r2SCAN meta-GGA predicts that Ni4BeB4 (C2/m) has a net spin moment of 0.0 μ_B/atom.
r2SCAN meta-GGA predicts that ZnS₃ (Fdd2, #43) has a density ρ of 3.21 g/cm³ and a cohesive energy of 2.81 eV/atom.
r2SCAN+rVV10 predicts that vanadium pentoxide (C2/m, #12) has an enthalpy of formation of -2.5 eV/atom. Experimentally, V2O5 (orthorhombic, Pmmn) has a formation enthalpy of -1551 kJ/mol (298 K).
an independent-particle absorption spectrum (r2SCAN, shifted to G0W0's gap) gives Hg3SnF6 (P21/c) (gap: G0W0, wavelength: 589, thickness: 500) a calculated optical absorption edge minus bandgap of 0.10 eV, an index of refraction at 589 nm of 1.88 and a birefringence at 589 nm of 0.527.
HSE06 hybrid DFT predicts that KBeB₃C₂ (P2₁2₁2₁, #19) has a calculated smallest direct gap of 1.62 eV.
r2SCAN+rVV10 gives Sc3AlN (Pm-3m) a mean atomic volume of 17 Å³ per atom.
r2SCAN+rVV10 gives RbKGe₂Cl₆ (P2₁/c, #14) a mean atomic volume of 29 Å³ per atom.
r2SCAN meta-GGA predicts that strontium pyroniobate (P2₁, #4) has a density ρ of 5.17 g/cm³, an E_hull (compound itself excluded from the hull) of -10 meV/atom and a cohesive energy of 6.51 eV/atom. In the lab, Sr2Nb2O7 (Cmc21) shows a density of 5.206 g/cm³ (from XRD lattice parameters).
vdW-DF-cx predicts that B1 potassium bromide has a net spin moment of 0.0 μ_B/atom.
r2SCAN meta-GGA predicts that Ac₂MgZrO₆ (P2₁/m, #11) has a calculated Eg of 4.4 eV.
r2SCAN+rVV10 predicts that K₃Pd₃H₇ (Pmmm, #47) has a transport spin polarization (negative if minority spins dominate) of 0.0 %, an rms group velocity of electrons at the Fermi energy of 10.18 10⁵ m/s, a smallest principal plasma frequency of 0.17 eV, a ρ × λ of 25.9 10⁻¹⁶ Ω m², a ρ0λ along the optimal transport axis of 14.8 10⁻¹⁶ Ω m² and a largest principal value of the plasma frequency tensor of 5.89 eV.
r2SCAN meta-GGA gives Mg₂Al (P-62m, #189) a density ρ of 2.06 g/cm³, an E_hull (compound itself excluded from the hull) of 27 meV/atom, a cohesive energy of 2.33 eV/atom and a DOS at EF of 0.37 per eV per atom.
r2SCAN meta-GGA gives CsPb2S2F (Imm2) an enthalpy of formation of -1.4 eV/atom.
DFT (PBEsol) gives antiperovskite Ca₃PbN a mean atomic volume of 23 Å³ per atom.
r2SCAN meta-GGA gives YAgBi₂ (P4/nmm, #129) a net spin moment of 0.0 μ_B/atom.
HSE06 hybrid DFT gives Ra2SrF6 (Immm) a calculated Eg of 8.0 eV.